Within r²SCAN, okayamalite (Ca2B2SiO7) (+2% uniaxial strain along [100]) is found to have a m_e* of 0.56 m₀. Within PBEsol, BiLi3O4 (#139) is found to have a m_e* of 0.59 m₀. WMgCd2O6 (#14) was studied in AK13, where its m_e* equals 1.11 m₀. Within MVS, post-perovskite aluminum oxide is found to have a m_e* of 0.38 m₀. Within r²SCAN, BiBa5AsO2 (#8) is found to have a m_e* of 0.76 m₀. Within SCAN, CsKTeSe (P3m1) (+1.2% uniaxial strain along [11-20]) is found to have a m_e* of 0.37 m₀. Within optB88-vdW, NaHg2GaS4 (P1) is found to have a m_e* of 0.11 m₀. Within r²SCAN, lutetium tantalate (#36) (+3% uniaxial strain along [001]) is found to have a m_e* of 1.55 m₀. Al2SeS (#11) was studied in rev-vdW-DF2 (remark: doubtful), where its m_e* equals 0.44 m₀. cubic hafnium(IV) nitride (-1.2% uniaxial strain along [111]) was studied in r²SCAN, where its m_e* equals 0.39 m₀. Within HSE06, Pb2SnTeO4Br2 (#38) (+2.4% biaxial strain in the (100) plane) is found to have a m_e* of 0.34 m₀. C4H10 (P21/c) (-1.2% biaxial strain in the (001) plane) was studied in MGGAC (remark: doubtful), where its m_e* equals 2.21 m₀. GaInBa2O5 (#8) (+0.5% biaxial strain in the (001) plane) was studied in PBEsol, where its m_e* equals 0.32 m₀. Within PBEsol, ZrBi2PbO6 (#146) is found to have a m_e* of 0.88 m₀. IrKS2 (#166) was studied in SCAN, where its m_e* equals 0.41 m₀. β-tetrathiafulvalene (C6H4S4) (at 1 GPa) was studied in HSE06+D3(BJ) (remark: doubtful), where its m_e* equals 2.24 m₀.